DFT results

At the r²SCAN level, an O atom (bonded to 2 Ga and 1 Zn at 1.83 to 1.97 Å) in amorphous Ga-Zn oxide (Ga:Zn = 2:1) (defect-free, quenched sample 7) (remark: such values missed their lab check; a learned potential made the glass) shows a NQCC C_Q for ¹⁷O of 5.36 MHz and an asymmetry parameter η of the electric field gradient tensor of 0.32.
At the HSE06 on r²SCAN geometries level, an O atom (bonded to 1 In and 2 Ga at 1.86 to 2.11 Å) in amorphous mixed oxide of indium, gallium and zinc in the atomic proportions 1:4:1 (defect-free, quenched sample 6) (remark: such values missed their lab check; a learned potential made the glass) shows a NQCC C_Q for ¹⁷O of 6.02 MHz.
At the r²SCAN level, an O atom (bonded to 2 Ga and 1 Zn; 2.94 Å from the defect) at an O vacancy (charge +2; the missing O was bonded to 2 Ga and 1 Zn; nearest metals Zn at 2.5 Å, Ga at 2.9 Å, Ga at 2.9 Å, Zn at 2.9 Å and Ga at 3.1 Å) in a-GaZnO (Ga:Zn = 1:1) (remark: such values missed their lab check; a learned potential made the glass; includes a lasting rearrangement of the glass) shows a NQCC C_Q for ¹⁷O of 6.35 MHz and an asymmetry parameter η of the electric field gradient tensor of 0.31.
At the r²SCAN level, an O atom (bonded to 1 In and 3 Zn at 1.90 to 2.22 Å) in a-InZnO (In:Zn = 1:2) (defect-free, quenched sample 5) (remark: such values missed their lab check; a learned potential made the glass) shows a NQCC C_Q for ¹⁷O of 1.70 MHz and an asymmetry parameter η of the electric field gradient tensor of 0.59.
At the LAK on r²SCAN geometries level, an O atom (bonded to 3 In; 2.68 Å from the defect) at an O vacancy holding two H (charge 0; as two H on metals; the missing O was bonded to 4 In; nearest metals In at 2.1 Å, In at 2.2 Å, In at 2.4 Å, In at 2.9 Å and In at 3.9 Å) in non-crystalline In2O3 (remark: such values missed their lab check; a learned potential made the glass) shows a NQCC C_Q for ¹⁷O of 4.91 MHz.
At the HSE06 on r²SCAN geometries level, an O atom (bonded to 2 In and 2 Zn; 2.96 Å from the defect) at an O vacancy with one H 2.2 Å away (charge -1; as H on metal; the missing O was bonded to 4 Zn; the metals nearest to the vacant site are Zn at 1.6 Å, Zn at 1.6 Å, Zn at 1.9 Å, Zn at 2.3 Å and Zn at 3.4 Å) in a-InZnO (In:Zn = 1:5) (remark: such values missed their lab check; a learned potential made the glass; it may ionize in a larger cell; metals trap two of the electrons, and in HSE06 such forms are almost never as stable as charge +1) shows a NQCC C_Q for ¹⁷O of 3.08 MHz.
According to HSE06 on r²SCAN geometries, an O atom (bonded to 2 In and 2 Zn; 3.53 Å from the defect) at an O vacancy holding two H (charge +2; as one H on metal and a hydroxyl; the missing O was bonded to 3 In and 1 Zn; nearest metals In at 2.1 Å, In at 2.1 Å, Zn at 2.5 Å, In at 2.6 Å and Zn at 3.2 Å) in amorphous In-Ga-Zn oxide (In:Ga:Zn = 2:1:3) (remark: such values missed their lab check; a learned potential made the glass) has a NQCC C_Q for ¹⁷O of 3.67 MHz.
According to HSE06 on r²SCAN geometries, an O atom (bonded to 3 In; 3.75 Å from the defect) at two interstitial H from a split H2 (charge 0; as one H on metal and a hydroxyl; the metals nearest to either H are Zn at 1.6 Å, Zn at 1.7 Å, In at 2.6 Å, Zn at 2.6 Å and In at 2.6 Å) in a-InZnO (In:Zn = 2:1) (remark: such values missed their lab check; a learned potential made the glass) has a NQCC C_Q for ¹⁷O of 2.62 MHz.
At the LAK on r²SCAN geometries level, an O atom (bonded to 1 In, 1 Ga and 2 Zn; 2.99 Å from the defect) at an O vacancy with one H 3.0 Å away (charge -1; as H on metal; the missing O was bonded to 2 Ga and 1 Zn; the metals nearest to the vacant site are Zn at 1.8 Å, In at 2.0 Å, In at 2.5 Å, Ga at 3.3 Å and Ga at 3.5 Å) in amorphous mixed oxide of indium, gallium and zinc in the atomic proportions 2:3:1 (remark: such values missed their lab check; a learned potential made the glass; metals trap two of the electrons, and in HSE06 such forms are almost never as stable as charge +1; includes a lasting rearrangement of the glass; the sign means little, as η is near 1) shows a NQCC C_Q for ¹⁷O of -2.47 MHz.
At the HSE06 on r²SCAN geometries level, an O atom (bonded to 1 In and 2 Ga; 3.67 Å from the defect) at an O vacancy (charge +2; the missing O was bonded to 2 In and 1 Ga; nearest metals In at 2.1 Å, Ga at 2.2 Å, In at 2.5 Å, In at 2.9 Å and In at 3.1 Å) in a-InGaO (In:Ga = 1:2) (remark: such values missed their lab check; a learned potential made the glass; includes a lasting rearrangement of the glass) shows a NQCC C_Q for ¹⁷O of 7.45 MHz.
At the HSE06 on r²SCAN geometries level, an O atom (bonded to 2 Ga and 1 Zn; 2.52 Å from the defect) at an O vacancy with one H 2.4 Å away (charge -1; as H on metal; the missing O was bonded to 3 Ga; the metals nearest to the vacant site are Ga at 1.5 Å, Ga at 1.7 Å, Ga at 2.1 Å, Ga at 3.1 Å and Zn at 3.4 Å) in a-GaZnO (Ga:Zn = 5:1) (remark: such values missed their lab check; a learned potential made the glass; metals trap two of the electrons) shows a NQCC C_Q for ¹⁷O of 5.54 MHz.
At the HSE06 on r²SCAN geometries level, an O atom (bonded to 1 In and 3 Zn at 1.99 to 2.38 Å) in amorphous mixed oxide of indium, gallium and zinc in the atomic proportions 5:1:6 (defect-free, quenched sample 7) (remark: such values missed their lab check; a learned potential made the glass; the sign means little, as η is near 1) shows a NQCC C_Q for ¹⁷O of 3.75 MHz.
According to r²SCAN, an O atom (bonded to 4 In; 2.70 Å from the defect) at interstitial H (charge -1; as H on metal; nearest metals In at 1.8 Å, In at 2.2 Å, In at 2.8 Å, In at 3.0 Å and In at 3.3 Å) in amorphous In-Zn oxide (In:Zn = 5:1) (remark: such values missed their lab check; a learned potential made the glass; the structure isn't a minimum in HSE06; usually not the lowest form at this charge) has a NQCC C_Q for ¹⁷O of 1.81 MHz and an asymmetry parameter η of the electric field gradient tensor of 0.26.
According to LAK on r²SCAN geometries, an O atom (bonded to 3 Ga; 2.94 Å from the defect) at an O vacancy holding two H (charge 0; as two H on metals; the missing O was bonded to 3 Ga; nearest metals Ga at 1.7 Å, Ga at 2.1 Å, Ga at 2.9 Å, Ga at 3.2 Å and Ga at 3.5 Å) in non-crystalline Ga2O3 (remark: such values missed their lab check; a learned potential made the glass) has a NQCC C_Q for ¹⁷O of 4.89 MHz.
At the LAK on r²SCAN geometries level, an O atom (bonded to 1 Ga and 3 Zn; 3.36 Å from the defect) at interstitial H (charge -1; as H on metal; nearest metals Zn at 1.6 Å, Ga at 2.6 Å, Zn at 2.7 Å, Zn at 3.0 Å and Ga at 3.0 Å) in amorphous Ga-Zn oxide (Ga:Zn = 1:5) (remark: such values missed their lab check; a learned potential made the glass; usually not the lowest form at this charge; includes a lasting rearrangement of the glass) shows a NQCC C_Q for ¹⁷O of 1.34 MHz.
At the r²SCAN level, an O atom (neighbours Zn at 1.91 Å (which has 4 O), In at 2.07 Å (5 O), In at 2.15 Å (4 O); 3.46 Å from the defect) at an O vacancy (charge 0; the missing O was bonded to 3 In and 1 Zn; nearest metals In at 1.9 Å, In at 2.2 Å, Zn at 2.5 Å, In at 2.6 Å and Ga at 3.2 Å) in amorphous In-Ga-Zn oxide (In:Ga:Zn = 4:1:1) (remark: such values missed their lab check; a learned potential made the glass) shows a NQCC C_Q for ¹⁷O of 4.86 MHz and an asymmetry parameter η of the electric field gradient tensor of 0.33.